Simulation summary

compound; space group; system; method; remark; result
Al-doped antipolar orthorhombic Pbca Hf₀.₅Zr₀.₅O₂ with 6.25% Al on the cation sites and 1.56% charge-compensating O vacancies on the O sites; -; epitaxially strained to the (111) plane of the polar phase at +3% biaxial strain, in its own lowest-energy orientation, single Hf₁₅Zr₁₅Al₂O₆₃ SQS; r²SCAN; not checked against measurements; "shortest edge of the pseudocubic cell 5.083 Å; middle edge of the pseudocubic cell 5.126 Å; longest edge of the pseudocubic cell 5.284 Å"
amorphous Al2O3 with 7.2 OH per nm²; -; "Si atom (in I3Si; bonded to 3 I, and to O of the surface) of reacted SiI4 (split into I3Si (on O) and I (with no bond to the surface)), coverage 0.90 per nm²"; HSE06 ΔSCF on r²SCAN+rVV10 geometries; "its lab check passed, but had no case like this; one small patch, and a learned potential made the glass; the surface is metastable, as it has a lower form; other products may be lower"; core-level Si 2p3/2 binding energy (from the vacuum level of the adsorbate-free surface, calibrated to one measured line) 107.94 eV
gas-phase dissociation Si2F6⁺ → SiF3⁺ + SiF3; -; parent molecule: hexafluorodisilane; ωB97M-V//ωB97X-D3(BJ); not checked against measurements; dissociation energy at 0 K 1.17 eV
LaRu₂Al₂B; #123; cell and coordinates from the r²SCAN meta-GGA; HSE; -; "ballistic conductance per area (across the (001) plane) 0.378 ×10¹⁵ S/m²; ballistic conductance per area (across the (100) plane) 0.290 ×10¹⁵ S/m²; ballistic conductance per area (across the (110) plane) 0.281 ×10¹⁵ S/m²; ballistic conductance per area (across the (101) plane) 0.342 ×10¹⁵ S/m²; ballistic conductance per area (across the (111) plane) 0.317 ×10¹⁵ S/m²"